Sr2RuSnO6 in I4/m (-2.4% strain applied along the [100] axis) was studied in GGA-PBE (remark: not the ground state), where its density of states within about 0.2 eV of the Fermi level equals 0.478 states/eV per atom, its spin polarisation near the Fermi level equals -99.79 %, its largest spin moment on one atom equals 1.405 μB, its energy relative to the unstrained cell equals 4.308 meV/atom and its uniaxial stress, positive in tension equals -3.843 GPa. Gd3Sm2Si10 in P6/mmm was studied in PBE+U, where its lattice constant a equals 4.098 Å and its lattice constant c equals 20.41 Å. Within B3PW91, Ge4SSe2Te in Pm (-0.75% strain applied along the [010] axis) is found to have a computed smallest direct gap of 1.640 eV. L10 FeNi (+1% (001) biaxial strain) was studied in AM05, where its density of states within about 0.2 eV of the Fermi level equals 0.647 states/eV per atom, its mean Fermi velocity equals 4.560 10⁵ m/s, its spin polarisation near the Fermi level equals -35.57 %, its largest spin moment on one atom equals 2.574 μB, its energy relative to the unstrained cell equals 1.952 meV/atom and its mean in-plane stress, positive in tension equals 2.348 GPa. In the lab, unstrained Fe0.5Ni0.5 (alloy, Fm-3m) shows an ordered moment of 2.54 μB (single crystal, for Fe, 300 K, disordered, neutron scattering). Sr2SnTiO6 in Pmm2 was studied in revPBE, where its energy of formation equals -2.5 eV per atom. NbMoN2 in P-3m1 was studied in GGA-PBE, where its lattice constant a equals 2.896 Å, its lattice constant c equals 5.767 Å, its density equals 8.599 g/cm³, its mean distance to the nearest neighbour equals 2.199 Å, its shortest distance from Nb to its first shell of neighbours equals 2.225 Å and its longest distance from Nb to its first shell of neighbours equals 2.225 Å. Within revPBE, a freestanding sheet of InGaSe2 (remark: without LO-TO splitting) is found to have a top optical phonon of 254 cm⁻¹. Within vdW-DF, BaSrZr2O6 in Fm-3m is found to have a hole mass (harmonic mean over directions) of 1.252 m_e. Within r2SCAN+rVV10, MnZn2S3 in I-4m2 (remark: doubtful: it includes the strain energy of another functional's geometry) is found to have an energy of formation of -1.1 eV per atom. ZrOS (zirconium oxysulfide) in P-4m2 was studied in HSE06@PBE, where its computed band gap equals 2.9 eV. Within GGA-PBEsol, GaAsP2Se6 in P2_1 (+2% (100) biaxial strain) is found to have a longest distance from Se to its first shell of neighbours of 2.520 Å and a strain normal to the (100) plane of -0.702 %. Within r²SCAN, Pb3ZrHf2O9 in P4/mmm is found to have a volume of 14 Å³ per atom. A sheet of Na2H6SnS6 was studied in r²SCAN, where its electron affinity equals 2.7 eV. Within BLYP+U, La2FeAlO6 in R-3 (+1.5% (0001) biaxial strain) (remark: not the ground state) is found to have a net moment of 0.5 μB per atom. Within GGA-PBE, delta-tungsten mononitride (-1.5% (11-20) biaxial strain) is found to have a density of states within about 0.2 eV of the Fermi level of 0.482 states/eV per atom, a mean Fermi velocity of 7.327 10⁵ m/s, an energy relative to the unstrained cell of 11.81 meV/atom and a mean in-plane stress, positive in tension of -12.23 GPa. WMo3S6Se2 in Cm was studied in r2SCAN+D3(BJ), where its hole mass (harmonic mean over directions) equals 0.779 m_e.